DFT-PBEsol run on Ge (P43212), Se substituting for Ge (site 1 of 2), 1 in 48 finished: computed largest eigenvalue gap in the neighborhood of the Fermi level = 0.247 eV, computed HOMO-LUMO gap = 0.000 eV
WC run on MgZnO2 (C222), Al substituting for Zn (site 2 of 2), 1 in 12 (remark: doubtful: it includes the strain energy of another functional's geometry) finished: energy of substitution = -2.4 eV
HISS+SOC run on Ca4SnP (P4/mmm), (101) surface, 4.1 Å film finished: vacuum work function = 2.3 eV
DFT-PBEsol run on ordered Ge₀.₅Si₀.₅O₂ (No. 14), (001) slab, film thickness 4.7 Å finished: computed electronic band gap = 4.1 eV